Computed values

r²SCAN+rVV10 predicts that the reaction O-H* + Ta(NMe2)5 → O-Ta(NMe2)4* + HNMe2 (first ligand exchange) on α-cristobalite SiO2(101) terminated by 4.9 non-geminal single silanol groups per nm² (periodic surface cell, 1.63 nm²) (remark: this method missed its lab check on barriers; a lower path may exist; the saddle may be that of another motion) has an activation barrier (from an intermediate) of 0.17 eV, a transition-state energy (relative to the separated reactants) of -0.86 eV, a reverse barrier (from the adsorbed products) of 1.08 eV and an overall barrier (largest rise from any state to a later one, desorption included) of 0.76 eV.
HSE06-D3(BJ)//r²SCAN+rVV10 gives the reaction SiH2Cl2(g) → SiH2Cl* + Cl* (dissociative adsorption; SiH2Cl goes to the Ge atom and Cl to the Si atom) at the two atoms of one dimer (bare Ge and bare Si) on otherwise H-terminated Ge(001)-(2×1) (periodic surface cell, 2.56 nm²) (remark: r2SCAN+rVV10 missed its lab check on barriers; a barrierless path may exist) an activation barrier (from the adsorbed state) of 0.10 eV, a transition-state energy (relative to the separated reactants) of -0.40 eV, a reverse barrier of 1.78 eV and an overall barrier (largest rise from any state to a later one) of 0.10 eV.
HSE06-D3(BJ)//r²SCAN+rVV10 predicts that the reaction AsH2* + H* → AsH* + H2(g) (elimination from an adsorbed fragment; the group's H leaves with the other site's H) at two neighbouring rebonded atoms at a step's foot (Si-AsH2 and Si-H) on stepped Si(001)-(2×1) with rebonded SB steps, H-terminated except at the reaction site (periodic surface cell, 4.73 nm²) (remark: not checked against measurements; a spin crossing wasn't calculated) has an activation barrier of 2.13 eV.
r²SCAN+rVV10 predicts that the reaction Ta(NMe2)5 → Ta(NMe2)4* + NMe2* (Ta(NMe2)5 = pentakis(dimethylamido)tantalum) on bare W(110) surface (simulation cell cross-section 1.13 nm²) (remark: this method missed its lab check on barriers; the adsorbed molecule has a nearly broken bond) has an activation barrier (from the adsorbed state) of 0.09 eV.
RPBE//r²SCAN+rVV10 gives the reaction O-H* + HfCl4 → O-HfCl3* + HCl (first ligand exchange) on hydroxylated monoclinic ZrO2(-111), with 2.3 terminal OH, 2.3 bridging OH and 2.3 H2O per nm² (slab area 1.33 nm² per cell) (remark: r2SCAN+rVV10 missed its lab check on barriers; a higher saddle may lie on the way; a lower path may exist; other bonds change too) an activation barrier (from the adsorbed state) of 0.80 eV.
optB88-vdW//r²SCAN+rVV10 predicts that the reaction [C2H3O2]* + Hf(NO3)4 → NO3* + [C2H3O2]Hf(NO3)3* at a full inhibitor layer of acetic acid (bound by AcOH → C2H3O2* + ½ H2; 7.6 per nm²) on bare Ru(0001) surface (simulation cell cross-section 1.57 nm²) (remark: not checked against measurements; an inhibitor lifts off the surface, over an unknown barrier; an unconfirmed saddle; the adsorbed precursor is ionized, so this holds only at about one per cell) has an activation barrier (from the adsorbed state) of 0.73 eV.
HSE06-D3(BJ)//r²SCAN+rVV10 predicts that the reaction [C6H6N]* + MoCl5 → Cl* + [C6H6N]MoCl4 at a full inhibitor layer of aniline (bound by aniline + OH* → C6H6N* + H2O; 4.2 per nm²) on Cu2O(100) with 5.6 bridging OH/nm² (model of native copper oxide) (simulation cell cross-section 1.43 nm²) (remark: not checked against measurements; a surface atom is drawn up, over an unknown barrier; from a constrained structure, not a true saddle; its electronic state is in doubt; the adsorbed precursor is ionized, so this holds only at about one per cell) has an activation barrier (from the adsorbed state) of 2.25 eV.
r²SCAN+rVV10 gives the reaction Sb (second layer) + Si (top layer) → Sb (top layer) + Si (second layer) (direct exchange between the top two layers; the two bonded atoms swap places directly, with no adatom or vacancy to help) on clean Si(001)-2×1 at an in-plane strain of +1.5% (periodic surface cell, 2.44 nm²) (remark: not checked against measurements; a bare dimer is flat rather than buckled in some state; its electronic state is in doubt; on this stretched face a flat dimer may be lower) an activation barrier of 1.02 eV.
r²SCAN+rVV10 predicts that the etch step *NH + HCl(g) → Cl (on 1 Al) + *NH-H (HCl splitting its H-Cl bond; once the site has reacted with 1 HCl) on clean AlN(10-10) surface (supercell cross-section 0.93 nm²) (remark: not checked against measurements) has an activation barrier (from the adsorbed state) of 0.23 eV, a transition-state energy (relative to the separated reactants) of -0.38 eV and a reverse barrier of 1.94 eV.
optB88-vdW//r²SCAN+rVV10 predicts that the reaction Hf(OtBu)4 → Hf(OtBu)3* + OtBu* (Hf(OtBu)4 = tetrakis(tert-butoxo)hafnium) on a-HfO2 slab with 6.7 surface OH per nm² (simulation cell cross-section 2.39 nm²) (remark: r2SCAN+rVV10 missed its lab check on barriers; a higher saddle may lie on the way; an approximate top, which may be no true saddle; one patch of a glass that a learned potential made) has an activation barrier (from the adsorbed state) of 0.90 eV and a transition-state energy (relative to the separated reactants) of -1.54 eV.
rev-vdW-DF2//r²SCAN+rVV10 predicts that the reaction 2 P (top layer) → P2(g) + a dimer vacancy (desorption of a group V dimer) at the two atoms of one dimer (bare P and bare P) on clean GaAs(001)-(2×4)β2 (at a top dimer, A_cell = 2.55 nm²) (remark: not checked against measurements; a lower path may exist; no saddle was found) has an activation barrier of 2.72 eV.
r²SCAN+rVV10 predicts that the reaction CH4(g) + H* → CH3* + H2(g) (exchange with a surface group; the two bonds swap partners) at a surface Si atom at a step's edge on hydrogen-terminated 4H-SiC (000-1) with bilayer-height steps (periodic surface cell, 2.62 nm²) (remark: not checked against measurements) has an activation barrier (from the adsorbed state) of 3.54 eV, a transition-state energy (relative to the separated reactants) of 3.39 eV, a reverse barrier (from the adsorbed products) of 3.06 eV and an overall barrier (largest rise from any state to a later one, desorption included) of 3.54 eV.